First-principles data

Task: estimate the SevenNet-0+D3(BJ) (machine-learned potential) result for rhombohedral Ga4AlN5 (No. 160) (under +2.25% shear between [1-100] and [0001]).
Answer: E_strain 1.378 meV per atom and stress in shear 1.732 GPa

Q: What does SevenNet-l3i5 (machine-learned potential) give for tetragonal PbTi2SnS6 (No. 123)?
A: The mean atomic volume is 21.7 Å³/atom.

Task: estimate the HSE06@PBE result for monoclinic TaNbO5 (No. 11).
Answer: computed direct gap Eg,dir 4.833 eV

In the lab, unstrained CaF2 (fluorite, Fm-3m) shows a smallest direct gap of 11.7 eV (single crystal, Γ15-Γ1 interband transition, above exciton peak, reflection spectra).
Task: estimate the HSE06@PBE result for CaF2 (Fm-3m) (-1.2% biaxial strain in the (001) plane).
Answer: computed direct gap Eg,dir 9.863 eV

Q: What does PBE give for ZrMoN2 (R-3m)?
A: The formation energy per atom is -0.91 eV/atom.

Task: estimate the PBEsol result for Co3Al2GeO8 (Imm2) (-1.5% uniaxial strain along [100]).
Answer: largest single-site spin moment (m_max) 2.197 Bohr magnetons, E_strain 1.301 meV per atom and axial stress under uniaxial loading (tensile positive) -3.037 GPa

Task: estimate the SevenNet-0 (machine-learned potential) result for Fe2CoNi (Pmm2).
Answer: mean atomic volume 11.4 Å³/atom

Q: What does MACE-MPA-0+D3(BJ) (machine-learned potential) give for rhombohedral Li2TaNbO6 (No. 146) (100% unlike-species pairs, R3 ordering)?
A: The mean atomic volume is 10.7 Å³/atom.

Q: What does PBE give for rhombohedral FeCu4 (No. 166)?
A: The formation energy per atom is 0.07 eV/atom.

Task: estimate the PBEsol result for trigonal ZrSi5C6 (No. 157).
Answer: mean atomic volume 11.3 Å³/atom

Task: estimate the PBE result for GaScN2 (P-4m2).
Answer: formation energy per atom -0.97 eV/atom

Task: estimate the RPBE result for trigonal CSi7 (No. 156).
Answer: DOS near EF (about ±0.2 eV) 0.091 states/eV per atom

Q: What does PBE give for V13Co3 (P4/mmm)?
A: The DOS near EF (about ±0.4 eV) is 1.071 states/eV per atom.

Q: What does PET-OMat-S (machine-learned potential) give for Zr5SiN8 (I-4)?
A: The elastic stiffness coefficient c44 is 57.33 GPa and the Poisson's ratio (Hill) is 0.378.

Q: What does rev-vdW-DF2 give for Ge2Sb4Se3Te5 (R3m) (+0.75% biaxial strain in the (0001) plane)?
A: The mean atomic volume is 29.3 Å³/atom.

Task: estimate the r2SCAN result for orthorhombic BiTaO2Se2 (No. 65).
Answer: DOS near EF (about ±0.2 eV) 0.312 states/eV per atom

Q: What does revPBE give for cubic PbZrO3 (Pm-3m)?
A: The electron effective mass m* is 0.28 mₑ.

Task: estimate the PET-OMat-S (machine-learned potential) result for orthorhombic ScZrCo2In (No. 65) (at 2.5 GPa).
Answer: mean atomic volume 16.7 Å³/atom

Task: estimate the PET-OMAD-S (machine-learned potential) result for CoPtSi2 (P21) (+1.5% biaxial strain in the (010) plane).
Answer: mean atomic volume 12.5 Å³/atom

Task: estimate the MACE-MPA-0 (machine-learned potential) result for trigonal In2AlAs3 (No. 156) (-3.6% uniaxial strain parallel to [11-20]).
Answer: mean atomic volume 27.0 Å³/atom

Q: What does HSE06@PBE give for K2CdF2Br2 (P4/mmm) (on the lattice of K2CdF2I2)?
A: The computed direct gap Eg,dir is 4.758 eV.

Task: estimate the PET-OMAD-S (machine-learned potential) result for SiSn (Cc).
Answer: mean atomic volume 26.4 Å³/atom

Q: What does PBEsol give for trigonal YAlN2 (No. 156) (remark: without LO-TO splitting)?
A: The top zone-centre optical mode is 705 cm^-1.

Measurements on unstrained CoAl (CsCl type, Pm-3m) find a bulk modulus of 162 GPa.
Q: What does PBE give for B2 cobalt aluminide (constrained to the CoFe lattice)?
A: The K0 is 185 GPa.